Computed values

crystal & space group & case & theory & remark & result \\
\hline
cubic ordered AcAs0.25P0.75 & Pm-3m & - & r2SCANh & - & E_form -1.81 eV/atom \\
rhombohedral Al2SiSe & R32 & (0001) surface & r2SCAN meta-GGA & may be polar & surface energy 0.55 J/m2 \\
rhombohedral Sc2Al2C3 & R-3m & - & r2SCANh & - & cell volume per atom 12.0 Å^3/atom \\
hexagonal LiTaO2 & P-6m2 & - & HSE06 hybrid DFT & - & calculated Eg^dir 2.69 eV \\
Ba3Ag2O4Br2 & I4/mmm & - & r2SCAN+rVV10 & - & E_form -1.96 eV/atom \\
rhombohedral MnSi15N32 & R-3 & - & r2SCAN meta-GGA & - & E_form -0.59 eV/atom \\
AgBe2AlTe4 & I-42m & (110) surface & r2SCAN+rVV10 & - & surface energy 0.48 J/m2 \\
tetragonal Ag3As2O7 & P-42_1m & - & r2SCAN meta-GGA & - & cell volume per atom 15.6 Å^3/atom \\